Computed values

Task: estimate the HSE06 result for interstitial Ag in α-quartz SiO2 (P3221) (in its lowest form at each charge) (remark: energies and stresses disagree on it; not checked against measurements).
Answer: relaxation volume for q = +2, EF at the VBM 7.7 Å^3 and relaxation volume at charge +2, Fermi level at the bottom of the conduction band 41.4 Å^3

Q: What does ωB97M-V//ωB97X-D3(BJ) give for the reactant complex of the gas-phase protolysis MoOF4 + HN(CH3)2 → MoO(N(CH3)2)F3 + HF (singlet) (remark: not checked against measurements)?
A: The ΔH_298 with respect to the isolated reactants is -109.3 kJ/mol.

Task: estimate the r²SCAN+rVV10 result for scandium-doped AlN, hexagonal BN-like polymorph with planarity enforced, 50% cation-site doping (in-plane cell vectors of the wurtzite phase's (0001) plane scaled by +1% biaxial strain, one special quasi-random Al24Sc24N48 cell).
Answer: effective coordination number around Al 4.1, mean bond length of aluminum atoms 1.941 angstrom, effective coordination number around Sc 4.7, mean bond length of scandium atoms 2.099 angstrom, effective coordination number around N 4.3 and mean bond length of nitrogen atoms 2.011 angstrom

Q: What does HSE06 + a hydrogenic model with r²SCAN's band mass give for S replacing N (S_N) in YAl3N4 (Cm, monoclinic) (chemically ordered alloy, 2a site, 4 Al neighbors, mean bond length 2.02 Å) (remark: the host's gap may be too narrow; this method missed its lab check)?
A: The charge-state transition level (1+/0) referenced to the VBM is 3.70 eV and the charge-state transition level (1+/0) under the CBM is 0.04 eV.